First-principles data

When BaCu₂PBr (I4mm, no. 107) is calculated with PET-OMAD-S (machine-learned potential), the V/N is 23 Å³ per atom.
We ran DFT (PBEsol) on ScInN2 (C2/m) and found that its bulk modulus is 195 GPa.
We ran DFT (PBE) on LaZrGa2Pb2 (Amm2) and found that its ρ is 8.396 g/cc, its avg. NN distance rNN is 2.942 Å, its lattice constant a is 4.291 Å, its b-axis lattice constant is 4.404 Å, its c-axis lattice parameter is 16.41 Å and its ⟨d⟩ from the La site to its 12 NNs is 3.447 Å.
We ran DFT (LDA) on IrCu2Al6 (P2/m) (at 16 GPa) and found that its average DOS within approximately ±0.2 eV of the Fermi level is 0.298 states/eV per atom.